Experiment gives MgF2 (P42/mnm) a band gap of 12.2 eV. HISS gives rutile MgF2 (on the r2SCAN structure) a calculated band gap of 10.80 eV.